trigonal Ru5Ni2Sn4 in P3m1; PBEsol; formation energy 0.1 eV/atom
monoclinic K2Li4Ac2BiSb3 in Cm; r2SCAN; formation energy -1.0 eV/atom
trigonal Ag8Li in P-3m1; HSE06 (remark: doubtful: it includes the strain energy of another functional's geometry); formation energy 0.0 eV/atom
monoclinic MnGeSe4 in P2/m, FM spin arrangement; rev-vdW-DF2; formation energy -0.3 eV/atom
tetragonal La2TiN2Se2 in I4/mmm; HSE06; formation energy -2.0 eV/atom
trigonal IrAgCuAl5 in P3m1; WC (remark: doubtful: it includes the strain energy of another functional's geometry); formation energy -0.3 eV/atom
SrTiSb2O8 in C2/c; TPSS (remark: doubtful: it includes the strain energy of another functional's geometry); formation energy -2.0 eV/atom
Ni5Sn in Cmmm; r2SCAN; formation energy 0.0 eV/atom